{"compound": "reaction Mo(CH3C(CH2)(CH3)N)((CH3)3CN)* → Mo((CH3)3CN)* + CH3C(CH2)(CH3)N* on Si-terminated tetragonal MoSi2(112)", "method": "harmonic transition-state theory on RPBE//rev-vdW-DF2", "remark": "the surface itself rearranges; a much lower path may exist; no saddle, and the path may rise further", "log10 of the reverse rate constant in s⁻¹ at 300 °C, per site at unit coverages": 1.5}
{"compound": "gaseous Ga(PH3)⁻", "system": "triplet, anion of: (phosphine)gallium", "method": "ωB97M-V//ωB97X-D3(BJ)", "remark": "the singlet is spin-contaminated, so the true gap is probably about twice this", "E(singlet) − E(triplet) [eV]": 0.13}